DFT results

CaMg$_{6}$Zn$_{6}$ in Immm, orthorhombic
functional: r²SCAN
mean Ca Bader volume: 15.5 Å3
mean Mg Bader volume: 8.4 Å3
mean Zn Bader volume: 28.5 Å3

Sb$_{2}$O$_{2}$(SO$_{4}$) in P2$_{1}$2$_{1}$2, orthorhombic
functional: r2SCAN+rVV10
mean Sb Bader volume: 20.6 Å3
mean S Bader volume: 3.5 Å3
mean O Bader volume: 14.9 Å3

Rb$_{4}$PaU$_{3}$S$_{8}$ in R$\bar{3}$m, rhombohedral
functional: r2SCAN+rVV10
mean Rb Bader volume: 27.2 Å3
mean Pa Bader volume: 21.2 Å3
mean U Bader volume: 21.7 Å3
mean S Bader volume: 31.2 Å3

La$_{3}$Ir$_{2}$Zn$_{4}$ in C2/m, monoclinic
functional: r²SCAN
mean La Bader volume: 22.1 Å3
mean Ir Bader volume: 28.0 Å3
mean Zn Bader volume: 19.2 Å3

BaCaMgSn$_{2}$ in I$\bar{4}$m2, tetragonal
functional: r²SCAN
mean Ba Bader volume: 32.1 Å3
mean Ca Bader volume: 15.9 Å3
mean Mg Bader volume: 11.5 Å3
mean Sn Bader volume: 52.8 Å3

Th3P4-type Th$_{3}$Sb$_{4}$
functional: r2SCAN+rVV10
mean Th Bader volume: 24.3 Å3
mean Sb Bader volume: 34.1 Å3

CaSnO$_{3}$ in Cmcm, orthorhombic
functional: r²SCAN
mean Ca Bader volume: 11.2 Å3
mean Sn Bader volume: 10.0 Å3
mean O Bader volume: 13.2 Å3

Sr2Pd5Cu2Sb in P4/mbm
functional: r²SCAN
mean Sr Bader volume: 16.6 Å3
mean Pd Bader volume: 20.1 Å3
mean Cu Bader volume: 13.1 Å3
mean Sb Bader volume: 23.1 Å3

CoIrGa2 in Fm-3m
functional: r²SCAN
mean Co Bader volume: 11.4 Å3
mean Ir Bader volume: 19.4 Å3
mean Ga Bader volume: 10.7 Å3

InGa$_{12}$Al$_{6}$ in R$\bar{3}$m, rhombohedral
functional: r²SCAN
mean In Bader volume: 25.2 Å3
mean Ga Bader volume: 20.8 Å3
mean Al Bader volume: 12.9 Å3

LaCo$_{4}$B in P6/mmm, hexagonal
functional: r²SCAN
mean La Bader volume: 18.8 Å3
mean Co Bader volume: 12.7 Å3
mean B Bader volume: 8.5 Å3

Sr$_{4}$Sn$_{2}$Bi$_{5}$ in P2/m, monoclinic
functional: r2SCAN+rVV10
mean Sr Bader volume: 21.6 Å3
mean Sn Bader volume: 37.9 Å3
mean Bi Bader volume: 43.1 Å3

RbBaPO$_{4}$ in Pnma, orthorhombic
functional: r²SCAN
mean Rb Bader volume: 23.0 Å3
mean Ba Bader volume: 23.7 Å3
mean P Bader volume: 2.8 Å3
mean O Bader volume: 15.9 Å3

CaCoF$_{6}$ in R$\bar{3}$, rhombohedral
functional: r2SCAN+U
mean Ca Bader volume: 12.1 Å3
mean Co Bader volume: 6.1 Å3
mean F Bader volume: 14.4 Å3

Nb$_{3}$SeS$_{3}$ in P6$_{3}$/m, hexagonal
functional: r²SCAN
mean Nb Bader volume: 13.6 Å3
mean Se Bader volume: 21.1 Å3
mean S Bader volume: 24.4 Å3

EuNpO3 in Pnma
functional: r2SCAN+U
mean Eu Bader volume: 18.1 Å3
mean Np Bader volume: 16.6 Å3
mean O Bader volume: 14.5 Å3

La$_{2}$ZnGe$_{6}$ in Cmce, orthorhombic
functional: r²SCAN
mean La Bader volume: 22.5 Å3
mean Zn Bader volume: 15.4 Å3
mean Ge Bader volume: 22.7 Å3

Sr$_{5}$Cr$_{3}$F$_{19}$ in P1, triclinic
functional: r2SCAN+U
mean Sr Bader volume: 16.7 Å3
mean Cr Bader volume: 7.5 Å3
mean F Bader volume: 13.9 Å3

Ti2Ni-type Hf$_{2}$Rh
functional: r²SCAN
mean Hf Bader volume: 16.6 Å3
mean Rh Bader volume: 25.0 Å3

Pb$_{2}$Cd(BO$_{3}$)$_{2}$ in C2/m, monoclinic
functional: r²SCAN
mean Pb Bader volume: 20.2 Å3
mean Cd Bader volume: 13.7 Å3
mean B Bader volume: 1.6 Å3
mean O Bader volume: 14.1 Å3

Fr$_{4}$Cu$_{3}$F$_{10}$ in C2/m, monoclinic
functional: r²SCAN
mean Fr Bader volume: 37.7 Å3
mean Cu Bader volume: 9.1 Å3
mean F Bader volume: 14.7 Å3

Ti$_{3}$Pt$_{2}$Si$_{3}$ in Cmcm, orthorhombic
functional: r²SCAN
mean Ti Bader volume: 10.8 Å3
mean Pt Bader volume: 22.4 Å3
mean Si Bader volume: 14.4 Å3

Rb$_{2}$NpTa$_{3}$O$_{12}$ in R$\bar{3}$m, rhombohedral
functional: r²SCAN
mean Rb Bader volume: 30.2 Å3
mean Np Bader volume: 13.2 Å3
mean Ta Bader volume: 9.0 Å3
mean O Bader volume: 15.9 Å3

ZrNi$_{2}$Zn$_{20}$ in Fd$\bar{3}$m, cubic
functional: r²SCAN
mean Zr Bader volume: 15.3 Å3
mean Ni Bader volume: 12.6 Å3
mean Zn Bader volume: 14.1 Å3

Ba$_{2}$Mn$_{3}$Bi$_{2}$O$_{2}$ in I4/mmm, tetragonal
functional: r²SCAN
mean Ba Bader volume: 25.0 Å3
mean Mn Bader volume: 15.5 Å3
mean Bi Bader volume: 39.4 Å3
mean O Bader volume: 15.0 Å3

Fe$_{3}$Co$_{5}$ in C2, monoclinic
functional: r²SCAN
mean Fe Bader volume: 10.9 Å3
mean Co Bader volume: 11.5 Å3

C$_{11}$H$_{6}$Cl$_{2}$FN in P$\bar{1}$, triclinic
functional: r2SCAN+rVV10
mean C Bader volume: 9.7 Å3
mean H Bader volume: 6.2 Å3
mean N Bader volume: 15.4 Å3
mean Cl Bader volume: 28.2 Å3
mean F Bader volume: 16.8 Å3

ScBeB$_{4}$ in Pbam, orthorhombic
functional: r²SCAN
mean Sc Bader volume: 9.2 Å3
mean Be Bader volume: 2.0 Å3
mean B Bader volume: 9.9 Å3

HgI2Br8 in C2/m
functional: r2SCAN+rVV10
mean Hg Bader volume: 25.7 Å3
mean I Bader volume: 40.4 Å3
mean Br Bader volume: 35.2 Å3

Cd(SO$_{2}$)$_{2}$(AsF$_{6}$)$_{2}$ in Fdd2, orthorhombic
functional: r²SCAN
mean Cd Bader volume: 14.1 Å3
mean As Bader volume: 5.0 Å3
mean S Bader volume: 13.5 Å3
mean O Bader volume: 16.0 Å3
mean F Bader volume: 14.2 Å3

LaRh$_{2}$As$_{2}$ in I4/mmm, tetragonal
functional: r²SCAN
mean La Bader volume: 22.0 Å3
mean Rh Bader volume: 17.4 Å3
mean As Bader volume: 19.3 Å3

ordered InBr$_{0.2}$Cl$_{0.8}$ in I4/m, tetragonal
functional: r2SCAN+rVV10
mean In Bader volume: 30.8 Å3
mean Br Bader volume: 38.5 Å3
mean Cl Bader volume: 31.6 Å3